vdW-DF-C09 predicts that a (100)-oriented surface of Ag2HgGeSe4 (space group #121) (5.9-Å-thick slab) has an electron affinity of 4.33 eV.
SevenNet-0 (machine-learned potential) gives SrMg5Pd2 (space group #71) (remark: without LO-TO splitting) a highest Γ-point phonon frequency of 279 cm-1.
r²SCAN gives the point defect Bi_Te in Cu3NbS2Te2 (space group #35) (1 in every 8 substituted) a substitution energy E_sub of 1.86 eV.
r2SCAN+rVV10 predicts that a neutral N vacancy (site 1 of 4) in Al2B5N7 (space group Cm) (70-atom cell, from the pure elements) has a defect formation enthalpy ΔHf of 4.91 eV.
HSE03 predicts that a (100)-oriented surface of CoNi2Au3Sn6 (space group #12) (6.3-Å-thick slab) has a WF of 4.58 eV.
r²SCAN gives a neutral Ge vacancy (site 2 of 12) in Ge6C (space group R3m) (42-atom cell) a near-Fermi-level density of states (DOS, window half-width ≈ 0.4 eV) of 0.175 states/eV per atom.
HSE06 gives a (11-20) thin film of RbScS2 (ca. 10 Å thick) a calculated Eg of 2.74 eV.
r²SCAN predicts that the neutral point defect V_In in Ni4AgIn (space group #216) (24-atom simulation cell) (remark: not the ground state; doubtful) has a mean outward displacement of first-shell atoms from the defect site of -0.033 Å and a largest displacement of a host atom of 0.218 Å.
HSE06 predicts that a (100)-oriented surface of La3PtTe2 (space group #139) (8.9-Å-thick slab) has a WF of 3.02 eV.
r²SCAN predicts that a (110)-oriented surface of Zr3PtN (space group #63) (6.4-Å-thick slab) has a WF of 3.32 eV.
r²SCAN gives a (11-20)-oriented surface of rhombohedral LaNiO3 (8.1-Å-thick slab) a mean NN distance of 1.981 Å, a height difference between the highest and lowest nuclei in the film of 7.491 Å and a shortest interatomic distance d_min of 1.839 Å.
HSEsol gives a (100)-oriented surface of ordered InP0.5Sb0.5 (space group #5) (17.5-Å-thick slab) (remark: doubtful: the k-mesh, or the interpolation on it, may be too coarse) a calculated Eg of 1.17 eV.
PBEsol predicts that a (110)-oriented surface of La3Ag4Sn2Ge2 (space group #12) (6.5-Å-thick slab) has a near-Fermi-level density of states (DOS, window half-width ≈ 0.2 eV) of 0.791 states/eV per atom.
PBEsol predicts that the point defect Zn_Cu in SrCu4As2 (space group #136) (1 in every 16 substituted) has a near-Fermi-level density of states (DOS, window half-width ≈ 0.4 eV) of 0.262 states/eV per atom.
PBEsol+DMFT gives a (100)-oriented surface of FePtNi2 (space group #139) (3.6-Å-thick slab) a calculated Eg of 0.00 eV.
HSE06 gives the neutral point defect V_La in La2Ag4ZnGa3 (space group #115) (vs. pure elements, 30 atoms/cell) (remark: doubtful: it includes the strain energy of another functional's geometry) a defect formation enthalpy ΔHf of 3.93 eV.
PBEsol gives a (001)-oriented surface of Ta3Mo (space group #51) (9.2-Å-thick slab) a WF of 4.88 eV.
r²SCAN gives Zr3Ni (space group #63) an a of 3.237 Å, a lattice constant b of 10.73 Å and a c of 9.175 Å.
HSE12s predicts that Mg3CuAl3Ge2 (space group #189) has a near-Fermi-level density of states (DOS, window half-width ≈ 0.4 eV) of 0.241 states/eV per atom.
LDA predicts that Pb substituting for In in Yb2Pd2In (space group P4/mbm) (1 in 6) has a substitution energy E_sub of 0.21 eV.
LDA gives Ti6Si2CF6 (space group #162) (remark: doubtful: it includes the strain energy of another functional's geometry) a ΔH_mix relative to Ti2CF2 (P-3m1) and Ti2SiF2 (P-3m1) of 177.5 meV per atom.
PET-OMat-S (machine-learned potential) predicts that Ag3ZnIn8 (space group #221) has an E_f of -0.02 eV per atom.
r²SCAN predicts that a (001)-oriented surface of HfTa4C5 (space group #139) (11.2-Å-thick slab) has a mean NN distance of 2.183 Å, a height difference between the highest and lowest nuclei in the film of 9.107 Å and a shortest interatomic distance d_min of 2.086 Å.
HSE06 predicts that the point defect N_O (next to 1 Cd and 3 Zn) in ordered Mg0.5Cd0.25Zn0.25O (space group #156) (1 in every 16 substituted) (remark: doubtful: it includes the strain energy of another functional's geometry) has a substitution energy E_sub of 5.43 eV.